Simulation summary

gas-phase reaction [GaMe2(OEt)]2 → 2 GaMe2(OEt) by a collision-limit estimate on ωB97M(2)//PBE0-D3(BJ) (remark: not checked against measurements) => log10 k∞ (s⁻¹), upper bound, 200 °C -0.6, log10 k∞ (s⁻¹), upper bound, 300 °C 3.0, log10 k∞ (s⁻¹), upper bound, 400 °C 5.6
gas-phase reaction Ga(tBu)3 → Ga(tBu)2 + tBu by a collision-limit estimate on ωB97M-V//PBE0-D3(BJ) (remark: not checked against measurements) => log10 k∞ (s⁻¹), upper bound, 200 °C -6.3, log10 k∞ (s⁻¹), upper bound, 300 °C -1.5, log10 k∞ (s⁻¹), upper bound, 400 °C 1.8
gas-phase reaction BCl2(NiPr2) → BCl2 + NiPr2 by a collision-limit estimate on ωB97M-V//PBE0-D3(BJ) (remark: not checked against measurements) => log10 k∞ (s⁻¹), upper bound, 200 °C -36.3, log10 k∞ (s⁻¹), upper bound, 300 °C -26.4, log10 k∞ (s⁻¹), upper bound, 400 °C -19.5
gas-phase reaction GeCl3(O2CH) → GeCl3 + O2CH by a collision-limit estimate on ωB97M(2)//PBE0-D3(BJ) (remark: not checked against measurements) => log10 k∞ (s⁻¹), upper bound, 200 °C -22.8, log10 k∞ (s⁻¹), upper bound, 300 °C -15.4, log10 k∞ (s⁻¹), upper bound, 400 °C -10.3
gas-phase reaction WF5(OtBu) → WF5 + OtBu by a collision-limit estimate on PBE0-D3(BJ) (remark: not checked against measurements) => log10 k∞ (s⁻¹), upper bound, 200 °C -22.5, log10 k∞ (s⁻¹), upper bound, 300 °C -15.1, log10 k∞ (s⁻¹), upper bound, 400 °C -9.9
gas-phase reaction AlEt3(NMe3) → AlEt3 + NMe3 by a collision-limit estimate on PBE0-D3(BJ) (remark: not checked against measurements) => log10 k∞ (s⁻¹), upper bound, 200 °C 7.2, log10 k∞ (s⁻¹), upper bound, 300 °C 9.2, log10 k∞ (s⁻¹), upper bound, 400 °C 10.6
gas-phase reaction B(NH2)2(NMe2) → B(NH2)(NMe2) + NH2 by a collision-limit estimate on PBE0-D3(BJ) (remark: not checked against measurements) => log10 k∞ (s⁻¹), upper bound, 200 °C -36.2, log10 k∞ (s⁻¹), upper bound, 300 °C -26.6, log10 k∞ (s⁻¹), upper bound, 400 °C -19.9
the gas-phase reaction RhI2 → RhI + I by a collision-limit estimate on r2SCAN-D4//PBE0-D3(BJ) (remark: not checked against measurements; a ground state's spin is unsure; spin-orbit coupling is treated only roughly; the program warned about an electronic state) => log10 k∞ (s⁻¹), upper bound, 200 °C -8.9, log10 k∞ (s⁻¹), upper bound, 300 °C -4.5, log10 k∞ (s⁻¹), upper bound, 400 °C -1.4
gas-phase reaction SnH3(NiPr2) → SnH3 + NiPr2 by a collision-limit estimate on ωB97M-V//PBE0-D3(BJ) (remark: not checked against measurements) => log10 k∞ (s⁻¹), upper bound, 200 °C -8.1, log10 k∞ (s⁻¹), upper bound, 300 °C -3.4, log10 k∞ (s⁻¹), upper bound, 400 °C -0.1
gas-phase reaction Ir(acac)(C4H6) → Ir(acac) + butadiene, C4H6: butadiene, acac: acetylacetonato by a collision-limit estimate on ωB97M-V//PBE0-D3(BJ) (remark: not checked against measurements) => log10 k∞ (s⁻¹), upper bound, 200 °C -24.1, log10 k∞ (s⁻¹), upper bound, 300 °C -16.4, log10 k∞ (s⁻¹), upper bound, 400 °C -11.0
gas-phase reaction IrBr3 → IrBr2 + Br by a collision-limit estimate on ωB97M-V//PBE0-D3(BJ) (remark: not checked against measurements; a ground state's spin is unsure; spin-orbit coupling is treated only roughly) => log10 k∞ (s⁻¹), upper bound, 200 °C -4.3, log10 k∞ (s⁻¹), upper bound, 300 °C -0.9, log10 k∞ (s⁻¹), upper bound, 400 °C 1.4
gas-phase reaction BiF3 → BiF2 + F by a collision-limit estimate on ωB97M-V//PBE0-D3(BJ) (remark: not checked against measurements) => log10 k∞ (s⁻¹), upper bound, 200 °C -29.8, log10 k∞ (s⁻¹), upper bound, 300 °C -21.6, log10 k∞ (s⁻¹), upper bound, 400 °C -15.9